Computed values

HZO (space group Pc), Rh on the Hf site, spin-polarized, total moment 0 μB at charge state -3 and 1 μB at charge state -4, not the lowest-energy structure but a metastable one at charge state -3 by DD-r2SCAN (remark: it has rearranged away from the named sites; one charge is never the lowest (negative U)) => mass-weighted displacement ΔQ between the charge states (-3/-4) 4.40 amu^½ Å, largest displacement of an atom between the charge states (-3/-4) 0.54 Å
beta-silicon nitride, complex of O on the N site and the H interstitial, 3-fold Si-coordinated N site, mean distance 1.73 Å, total magnetic moment 1 μB for q = -1 and 0 μB for q = -2, metastable configuration for q = -2 by DD-r2SCAN (remark: one charge is never the lowest (negative U); the pair isn't bound at some charges) => mass-weighted displacement ΔQ between the charge states (-1/-2) 2.62 amu^½ Å, largest displacement of an atom between the charge states (-1/-2) 0.28 Å
alpha-beryllium oxide, F on the O site, spin-polarized, total moment 1 μB at charge state 0 and 0 μB at charge state -1 by HSE06 (remark: one charge is never the lowest (negative U)) => mass-weighted displacement ΔQ between the charge states (0/-1) 2.54 amu^½ Å, largest displacement of an atom between the charge states (0/-1) 0.50 Å
interstitial H near the interfaces of HfO₂ over SiO₂ on Si(110), depth 0.6 Å in Si at interface 1 (top (110) Si face against SiO₂), bonded to 1 Si in charge state +1 and to 1 Si in charge state -1 by HSE06 (remark: one site in one model; its depth differs with its charge; this method missed its lab check; includes rebonding) => mass-weighted displacement ΔQ between the charge states (+1/-1) 10.5 amu^½ Å